DFT results

We ran MACE-MPA-0 (machine-learned potential) on Al2PSb (space group R3m) (+0.5% biaxial strain parallel to (0001)) and found that its lowest zone-center optical phonon frequency (negative if imaginary) is 75.14 cm⁻¹. We ran PBEsol on SnSi2Ge3 (space group P3m1) and found that its mean atomic volume is 23.8 Å³ per atom. We ran PET-MAD-S 1.6 (machine-learned potential) on ZnSiPSb (space group Pmm2) and found that its mean atomic volume is 22.9 Å³ per atom. When Ti2CdPb (space group Pmmm) is calculated with PBE, the mean atomic volume is 19.9 Å³ per atom. As measured, Ba0.5Sr0.5TiO3 (alloy, Pm-3m) has an optical gap of 3.05 eV (film, spin-coated at 5500 rpm on Si(100), annealed 850 C, reflectance Tauc plot). We ran AM05 on BaSrTi2O6 (space group P4mm) (+3% biaxial strain parallel to (001)) and found that its calculated energy band gap is 1.64 eV. When Cs2TaNbO6 (space group Pmm2) is calculated with SevenNet-l3i5 (machine-learned potential), the arithmetic mean of the Voigt and Reuss shear moduli is 30.72 GPa, the isotropic Young's modulus in the Voigt–Reuss–Hill (VRH) scheme is 79.75 GPa, the isotropic Poisson ratio (VRH) is 0.298, the polycrystalline longitudinal elastic wave velocity v_l is 4.367 km s⁻¹, the polycrystalline transverse sound velocity is 2.342 km s⁻¹ and the Debye temperature from elastic constants is 292.6 K. When FeIr2Ni (space group P-6m2) (using the FeCo2Ni cell parameters) is calculated with PBEsol, the ⟨d_NN⟩ is 2.444 Å and the mean distance between the iridium site and the 12 closest atoms is 2.460 Å. We ran HSE06 on Sr2ZrSnO6 (space group I4/m) (+2% biaxial strain parallel to (110)) and found that its calculated minimum direct band gap is 5.664 eV.